Calculated properties

harmonic transition-state theory on optB88-vdW//rev-vdW-DF2 gives the reaction Ru(PhEt)(chd)* → Ru(chd)* + PhEt* on Ru(10-15) precovered with 5.9 CO per nm² (1.69 nm² cell, PhEt: ethylbenzene, chd: 1,3-cyclohexadiene) (remark: the same calculation in rev-vdW-DF2 missed its lab check on clean surfaces' barriers; a bond is so stretched that an adsorbate may be little more than its pieces; an adsorbate's ring lies on the surface, and has nearly left its metal; may be too fast, as any rise to the separated fragments isn't counted) a log10 of the forward rate constant in s⁻¹ (200 °C) of 12.2, a log10 of the forward rate constant in s⁻¹ (300 °C) of 12.3 and a log10 of the forward rate constant in s⁻¹ (400 °C) of 12.4.
harmonic transition-state theory on r2SCAN+rVV10//rev-vdW-DF2 predicts that MoO2Cl2(ads) → MoO2Cl(ads) + Cl(ads) on Mo(321) at a CH3 precoverage of 7.2 nm⁻² (A = 1.11 nm²) (remark: the same calculation in rev-vdW-DF2 missed its lab check on clean surfaces' barriers; the layer rearranges into a higher form than its reference, and a lower one may exist; the barrier may be too high, as the path starts above the reactants' lowest state; the search may have missed a lower arrangement of the layer; no saddle was found on the path; may be too fast, as any rise to the separated fragments isn't counted) has a log10 of the forward rate constant in s⁻¹ (200 °C) of 8.7, a log10 of the forward rate constant in s⁻¹ (300 °C) of 9.7 and a log10 of the forward rate constant in s⁻¹ (400 °C) of 10.3.
harmonic transition-state theory on r2SCAN+rVV10//rev-vdW-DF2 predicts that the dissociation of adsorbed Ir(CH2CHCH2)(CO)3 to adsorbed Ir(CH2CHCH2)(CO)2 and CO on the Ir(111) surface with NH preadsorbed at a coverage of 5.6 nm⁻² (A = 1.61 nm²) (remark: the same calculation in rev-vdW-DF2 missed its lab check on clean surfaces' barriers; a bond is so stretched that an adsorbate may be little more than its pieces; a ligand is bound by another atom than usual; the layer rearranges into a higher form than its reference, and a lower one may exist; an adsorbed state may be short-lived; the layer has a lower arrangement that the search missed; the search may have missed a lower arrangement of the layer; may be too fast, as any rise to the separated fragments isn't counted) has a log10 of the forward rate constant in s⁻¹ (200 °C) of 12.6, a log10 of the forward rate constant in s⁻¹ (300 °C) of 12.6 and a log10 of the forward rate constant in s⁻¹ (400 °C) of 12.6.
harmonic transition-state theory on optB88-vdW//rev-vdW-DF2 predicts that the reaction RhCp(CO)2* → RhCp(CO)* + CO* on Rh(211) precovered with 7.9 NH per nm² (A = 1.78 nm²) (remark: the same calculation in rev-vdW-DF2 missed its lab check on clean surfaces' barriers; an adsorbate's ring lies on the surface, and has nearly left its metal; the barrier may be too high, as the path starts above the reactants' lowest state; may be too fast, as any rise to the separated fragments isn't counted) has a log10 of the forward rate constant in s⁻¹ (200 °C) of 4.5, a log10 of the forward rate constant in s⁻¹ (300 °C) of 6.0 and a log10 of the forward rate constant in s⁻¹ (400 °C) of 7.0.
harmonic transition-state theory on r2SCAN+rVV10//rev-vdW-DF2 predicts that the reaction SiH3CH3* → CH3* + SiH3* on Si-terminated CoSi2(111) precovered with 0.7 iPr-dad per nm² (1.49 nm² cell, iPr-dad: 1,4-diisopropyl-1,4-diazabutadiene) (remark: the same calculation in rev-vdW-DF2 missed its lab check on clean surfaces' barriers) has a log10 of the forward rate constant in s⁻¹ (200 °C) of -8.5, a log10 of the forward rate constant in s⁻¹ (300 °C) of -5.0, a log10 of the forward rate constant in s⁻¹ (400 °C) of -2.6, a log10 of the backward rate constant in s⁻¹ (300 °C, per site at unit coverages) of -12.4 and a log10 of the reaction probability per collision from the gas (300 °C, if the layer doesn't block it) of -16.9.
harmonic transition-state theory on rev-vdW-DF2 predicts that HCN* → CH* + N* on Al/Ru-terminated RuAl(110) (remark: this method missed its lab check on barriers) has a log10 of the forward rate constant in s⁻¹ (200 °C) of -1.6, a log10 of the forward rate constant in s⁻¹ (300 °C) of 1.0, a log10 of the forward rate constant in s⁻¹ (400 °C) of 2.8, a log10 of the backward rate constant in s⁻¹ (300 °C, per site at unit coverages) of -3.1 and a log10 of the reaction probability per collision from the gas (300 °C) of 0.0.